{"compound": "GeSiO₄", "space_group": "#113", "system": "(001) slab, 16.7 Å thick film", "method": "GGA-PBEsol", "VBM depth below vacuum [eV]": 6.3}
{"compound": "InAlSe₂", "space_group": "#2", "system": "(010) slab, 15.1 Å thick film", "method": "GGA-PBEsol", "VBM depth below vacuum [eV]": 5.1}
{"compound": "orthorhombic perovskite calcium titanium trioxide", "system": "(001) slab, 5.3 Å thick film", "method": "LDA", "VBM depth below vacuum [eV]": 6.3}
{"compound": "In₆Ga₂TeSe₇", "space_group": "#8", "system": "atomically thin sheet, number of layers: 2", "method": "PBEsol+D3(BJ)", "remark": "doubtful", "VBM depth below vacuum [eV]": 5.2}
{"compound": "BaZnGe", "space_group": "#194", "system": "(112̄0) slab, 8.8 Å thick film", "method": "HSE", "remark": "doubtful: this k-mesh is coarse for a metal", "VBM depth below vacuum [eV]": 3.1}
{"compound": "CeH₂P₂O₆", "space_group": "#164", "system": "atomically thin sheet, number of layers: 2", "method": "LDA", "VBM depth below vacuum [eV]": 6.9}
{"compound": "MgCd₂Hg₂S₅", "space_group": "#44", "system": "(100) slab, 8.2 Å thick film", "method": "HSEsol", "VBM depth below vacuum [eV]": 6.4}
{"compound": "Pb3Sn2STe4", "space_group": "R3m", "system": "(11-20) surface, 8.9 Å film", "method": "vdW-DF2", "VBM depth below vacuum [eV]": 5.0}
{"compound": "ScGa₂AlO₆", "space_group": "#15", "system": "(001) slab, 7.7 Å thick film", "method": "LDA", "VBM depth below vacuum [eV]": 6.8}
{"compound": "BaCdS₂", "space_group": "#62", "system": "(001) slab, 13.8 Å thick film", "method": "LDA", "VBM depth below vacuum [eV]": 5.8}
{"compound": "Rb₂PoBr₆", "space_group": "#225", "system": "(111) slab, 12.5 Å thick film", "method": "TASK", "VBM depth below vacuum [eV]": 6.8}
{"compound": "Ag₂GeS₃", "space_group": "#9", "system": "(010) slab, 6.0 Å thick film", "method": "r2SCAN+D3(BJ)-ATM", "VBM depth below vacuum [eV]": 6.0}